According to r2SCAN+rVV10 on rev-vdW-DF2 geometries, an ordered monolayer of the phosphonic acid C10H6F17O3P (R-PO(OH)2 → RPO3H* + ½ H2, R = 1H,1H,2H,2H-perfluorodecyl) on bare Ni(111) surface (1-molecule cell, 3.21 molecules/nm²) (remark: not checked against measurements; uncertain by about 0.2 μB) has a FM slab spin moment difference, coated minus uncoated of 0.2 μB per molecule.
At the r2SCAN+rVV10 on rev-vdW-DF2 geometries level, an ordered monolayer of the phosphonic acid C12H24F3O3P (R-PO(OH)2 → RPO3H* + ½ H2, R = 12,12,12-trifluorododecyl) on bare Co(0001) surface (1-molecule cell, 4.76 molecules/nm²) (remark: not checked against measurements; uncertain by about 0.2 μB) shows a FM slab spin moment difference, coated minus uncoated of 0.4 μB per molecule.